First-principles data

formula, symmetry, case, theory, onset of strong absorption (10 per μm) [eV], reflectance at 589 nm [%], refractive index at 589 nm, extinction coefficient at 589 nm, refractive index at 193 nm, extinction coefficient at 193 nm
BaBF5, "Pmn21, #31", -, hybrid DFT (HSE06), 10.67, 3.250, 1.440, 0.000, 1.502, 0.000
germanium tetrahydride, "I-43m, #217", -, HLE17, 7.933, 3.473, 1.458, 0.000, 1.703, 0.000
CdAs2, I4122, -, sX-LDA, 1.843, 43.74, 4.729, 0.897, 1.241, 2.242
magnesium acetylide, "P42/mnm, #136", "+1.6% equibiaxial strain in (001), other strain components zero", DFT (r2SCAN), 4.962, 13.09, 2.134, 0.000, 2.875, 1.901
CaSbO3, "R-3, #148", -, DFT (r2SCAN), 2.478, 20.31, 2.641, 0.000, 2.011, 1.078
Na2ZnSiSe4, "I-42m, #121", lattice parameters set to Na2CdSiSe4 values, DFT (PBEsol), 2.592, 21.41, 2.696, 0.250, 2.024, 1.549
Ga6As5Sb, Pm, -, CAM-B3LYP, 4.147, 23.21, 2.859, 0.000, 3.864, 1.646
AlAsSiS, P3m1, -1% biaxial strain in the (0001) plane, r2SCAN+D3(BJ), 2.947, 26.55, 3.126, 0.000, 2.531, 2.200
ordered ZnSe0.2Te0.8, "I-4, #82", lattice parameters set to Zn5STe4 values, evGW0@r2SCAN, 3.662, 22.46, 2.802, 0.000, 2.037, 2.563
CsKSF6, "P312, #149", lattice parameters set to CsKSeF6 values, DFT (PBEsol), 4.034, 6.136, 1.659, 0.000, 1.923, 0.382
Sr2SnH8, "C2/m, #12", -, DFT (r2SCAN), 3.916, 11.53, 2.028, 0.000, 1.952, 1.263
AuCl3, P21/c, +2.25% biaxial strain in the (001) plane, rMS-RPBEl, 2.001, 26.06, 2.877, 0.730, 1.607, 0.452